Computed values

| Formula | Space group | Theory | Result |
|---|---|---|---|
| GaAlB2N4 | Amm2, no. 38 | PBEsol+D3 | hole mass (harmonic mean over directions) 0.612 m_e |
| BaLaNO | R3m, no. 160 | GGA-PBEsol | mean electron mass 0.76 electron masses |